bismuth-doped 4H-SiC (P6_3mc) with [Bi_C] = 3.8×10²⁰ cm⁻³ (0.781% of that sublattice), neutral dopant superlattice, h site with 4 Si nearest neighbors, lattice fixed at the undoped r2SCAN value, 3m site
functional: r²SCAN
remark: not checked against measurements; another form is close in energy, and other methods may prefer it
average relative lattice constant change expected on relaxing the supercell: 0.315 %
Δc/c upon cell relaxation: 0.328 %
fractional change in lattice spacing normal to c if the supercell were relaxed: 0.308 %
solute lattice expansion coefficient (linear strain per solute number density): 8.33 Å3
theoretical strain-only band gap change ΔE$_{g}$ on doping: 0.000 eV

2H-MoTe2 (P63/mmc) with N on 1.56% of the Te sites (4.1×10²⁰ cm⁻³), bulk layered crystal, periodic array of neutral dopants, at the undoped r2SCAN+rVV10 lattice
functional: r²SCAN+rVV10
remark: not checked against measurements
average relative lattice constant change expected on relaxing the supercell: -0.165 %
Δc/c upon cell relaxation: 0.040 %
fractional change in lattice spacing normal to c if the supercell were relaxed: -0.267 %
solute lattice expansion coefficient (linear strain per solute number density): -4.06 Å3
theoretical strain-only band gap change ΔE$_{g}$ on doping: 0.009 eV

Zn$_{2}$SnO$_{4}$ (P$_{4122}$) doped with 3.1×10^21 cm^-3 Ti on Sn sites (25% substitution), neutral dopants arranged periodically, cell fixed to the undoped r2SCAN cell
functional: r²SCAN
remark: not checked against measurements
average relative lattice constant change expected on relaxing the supercell: -0.524 %
Δc/c upon cell relaxation: -0.654 %
fractional change in lattice spacing normal to c if the supercell were relaxed: -0.459 %
solute lattice expansion coefficient (linear strain per solute number density): -1.70 Å3
theoretical strain-only band gap change ΔE$_{g}$ on doping: 0.069 eV

InAlP2 (P-4m2) with C on 6.25% of the In sites (6.8×10²⁰ cm⁻³), ordered alloy, periodic array of neutral dopants, at the undoped r2SCAN lattice, site symmetry m
functional: r²SCAN
remark: not checked against measurements; another form is close in energy, and other methods may prefer it
average relative lattice constant change expected on relaxing the supercell: -0.647 %
Δc/c upon cell relaxation: -0.785 %
fractional change in lattice spacing normal to c if the supercell were relaxed: -0.578 %
solute lattice expansion coefficient (linear strain per solute number density): -9.51 Å3
theoretical strain-only band gap change ΔE$_{g}$ on doping: -0.027 eV

diamond (Fd-3m) with Ge on 0.781% of the C sites (1.4×10²¹ cm⁻³), periodic array of neutral dopants, at the undoped r2SCAN lattice
functional: r²SCAN
average relative lattice constant change expected on relaxing the supercell: 0.520 %
solute lattice expansion coefficient (linear strain per solute number density): 3.76 Å3

P63mc phase of ZnO incorporating 2.6×10²¹ Pb atoms per cm³ in place of 6.25% of its Zn atoms, periodically repeated neutral dopants, lattice constants fixed at the undoped r2SCAN values
functional: r²SCAN
remark: not checked against measurements
average relative lattice constant change expected on relaxing the supercell: 1.142 %
Δc/c upon cell relaxation: 1.775 %
fractional change in lattice spacing normal to c if the supercell were relaxed: 0.825 %
solute lattice expansion coefficient (linear strain per solute number density): 4.32 Å3
theoretical strain-only band gap change ΔE$_{g}$ on doping: -0.063 eV

cubic BN (F-43m) with a 1.56% Ge fraction on the N sublattice (1.3×10²¹ cm⁻³), neutral dopants in a periodic supercell, lattice constants fixed at the undoped r2SCAN values, 3m site symmetry
functional: r²SCAN
remark: not checked against measurements; another form is close in energy, and other methods may prefer it
average relative lattice constant change expected on relaxing the supercell: 0.611 %
solute lattice expansion coefficient (linear strain per solute number density): 4.60 Å3
theoretical strain-only band gap change ΔE$_{g}$ on doping: -0.024 eV

2H-MoTe$_{2}$ (P63/mmc) doped on the Te site to Br/(Br + Te) = 6.25% (1.6×10²¹ cm⁻³), bulk layered crystal, periodic array of neutral dopants, at the undoped r2SCAN+rVV10 lattice, site symmetry m
functional: r²SCAN+rVV10
remark: not checked against measurements; another form is close in energy, and other methods may prefer it
average relative lattice constant change expected on relaxing the supercell: -0.058 %
Δc/c upon cell relaxation: -0.196 %
fractional change in lattice spacing normal to c if the supercell were relaxed: 0.011 %
solute lattice expansion coefficient (linear strain per solute number density): -0.36 Å3
theoretical strain-only band gap change ΔE$_{g}$ on doping: -0.011 eV

BAs (F-43m) with 6.25% of the B atoms replaced by Mg (2.3×10²¹ cm⁻³), neutral dopants arranged periodically, cell fixed to the undoped r2SCAN cell
functional: r²SCAN
remark: not checked against measurements
average relative lattice constant change expected on relaxing the supercell: 1.496 %
solute lattice expansion coefficient (linear strain per solute number density): 6.55 Å3
theoretical strain-only band gap change ΔE$_{g}$ on doping: 0.047 eV

GaAs (F-43m) with 6.25% of the As atoms replaced by P (1.4×10²¹ cm⁻³), neutral dopants arranged periodically, cell fixed to the undoped r2SCAN cell
functional: r²SCAN
average relative lattice constant change expected on relaxing the supercell: -0.247 %
solute lattice expansion coefficient (linear strain per solute number density): -1.80 Å3

BAs (F-43m) with C replacing 1.56% of the As atoms (5.7×10²⁰ cm⁻³), neutral dopants arranged periodically, cell fixed to the undoped r2SCAN cell
functional: r²SCAN
remark: not checked against measurements
average relative lattice constant change expected on relaxing the supercell: -0.316 %
solute lattice expansion coefficient (linear strain per solute number density): -5.54 Å3
theoretical strain-only band gap change ΔE$_{g}$ on doping: -0.010 eV

selenium-doped Si$_{3}$Ge (P-4m2) containing 7.5×10²⁰ cm⁻³ of substitutional Se_Ge (6.25% of that sublattice), chemically ordered alloy, periodic neutral impurities, r2SCAN lattice of the undoped host
functional: r²SCAN
remark: not checked against measurements
average relative lattice constant change expected on relaxing the supercell: 0.057 %
Δc/c upon cell relaxation: 0.229 %
fractional change in lattice spacing normal to c if the supercell were relaxed: -0.029 %
solute lattice expansion coefficient (linear strain per solute number density): 0.76 Å3
theoretical strain-only band gap change ΔE$_{g}$ on doping: -0.009 eV

P-substituted 2H-MoTe$_{2}$ (P63/mmc, 1.56% of Te replaced, N_P = 4.1×10²⁰ cm⁻³), layered bulk crystal, periodically repeated neutral dopants, lattice parameters fixed at the undoped r2SCAN+rVV10 values
functional: r²SCAN+rVV10
remark: not checked against measurements
average relative lattice constant change expected on relaxing the supercell: -0.145 %
Δc/c upon cell relaxation: -0.314 %
fractional change in lattice spacing normal to c if the supercell were relaxed: -0.060 %
solute lattice expansion coefficient (linear strain per solute number density): -3.57 Å3
theoretical strain-only band gap change ΔE$_{g}$ on doping: -0.015 eV

ZnTe (F-43m) with 6.25% of the Te atoms replaced by Cl (1.1×10²¹ cm⁻³), periodically arranged neutral dopants, cell fixed to the undoped r2SCAN+rVV10 one
functional: r²SCAN
remark: not checked against measurements; rough, as the carriers share unlike valleys
average relative lattice constant change expected on relaxing the supercell: -0.043 %
solute lattice expansion coefficient (linear strain per solute number density): -0.38 Å3
theoretical strain-only band gap change ΔE$_{g}$ on doping: 0.007 eV

2H-MoS$_{2}$ (P63/mmc) doped on the S site to I/(I + S) = 6.25% (2.3×10²¹ cm⁻³), layered bulk crystal, periodically repeated neutral dopants, lattice parameters fixed at the undoped r2SCAN+rVV10 values
functional: r²SCAN+rVV10
remark: not checked against measurements
average relative lattice constant change expected on relaxing the supercell: 1.247 %
Δc/c upon cell relaxation: 2.719 %
fractional change in lattice spacing normal to c if the supercell were relaxed: 0.511 %
solute lattice expansion coefficient (linear strain per solute number density): 5.41 Å3
theoretical strain-only band gap change ΔE$_{g}$ on doping: 0.137 eV

carbon-doped GaAlAs$_{2}$ (P-4m2) containing 6.8×10²⁰ cm⁻³ of substitutional C_As (3.12% of that sublattice), chemically ordered alloy, periodic neutral impurities, r2SCAN lattice of the undoped host
functional: r²SCAN
remark: not checked against measurements
average relative lattice constant change expected on relaxing the supercell: -0.629 %
Δc/c upon cell relaxation: -0.610 %
fractional change in lattice spacing normal to c if the supercell were relaxed: -0.638 %
solute lattice expansion coefficient (linear strain per solute number density): -9.19 Å3
theoretical strain-only band gap change ΔE$_{g}$ on doping: 0.060 eV

P63mc phase of GaN incorporating 2.7×10²¹ Pb atoms per cm³ in place of 6.25% of its Ga atoms, periodically repeated neutral dopants, lattice constants fixed at the undoped r2SCAN values
functional: r²SCAN
remark: not checked against measurements
average relative lattice constant change expected on relaxing the supercell: 1.226 %
Δc/c upon cell relaxation: 1.549 %
fractional change in lattice spacing normal to c if the supercell were relaxed: 1.064 %
solute lattice expansion coefficient (linear strain per solute number density): 4.46 Å3
theoretical strain-only band gap change ΔE$_{g}$ on doping: -0.263 eV

hexagonal wurtzite CdSe (P6₃mc) containing 2.4×10²⁰ Br per cm³ on Se sites, 1.39% of them, periodically arranged neutral dopants, cell fixed to the undoped r2SCAN+rVV10 one
functional: r²SCAN
remark: not checked against measurements
average relative lattice constant change expected on relaxing the supercell: 0.141 %
Δc/c upon cell relaxation: 0.184 %
fractional change in lattice spacing normal to c if the supercell were relaxed: 0.120 %
solute lattice expansion coefficient (linear strain per solute number density): 5.78 Å3
theoretical strain-only band gap change ΔE$_{g}$ on doping: -0.011 eV

hexagonal wurtzite CdS (P6₃mc) containing 2.8×10²⁰ Al per cm³ on Cd sites, 1.39% of them, periodically arranged neutral dopants, cell fixed to the undoped r2SCAN+rVV10 one
functional: r²SCAN
remark: not checked against measurements
average relative lattice constant change expected on relaxing the supercell: -0.037 %
Δc/c upon cell relaxation: 0.038 %
fractional change in lattice spacing normal to c if the supercell were relaxed: -0.074 %
solute lattice expansion coefficient (linear strain per solute number density): -1.33 Å3
theoretical strain-only band gap change ΔE$_{g}$ on doping: 0.001 eV